Computed values

## tetragonal HoPS4 (I41/acd, no. 142)
HSE results
remark: 4f levels left out
theoretical band gap: 3.20 eV

## cubic Tl4AgZn3F12 (Im-3m, no. 229)
r²SCAN results
distance to the next valence band of its spin: 0.22 eV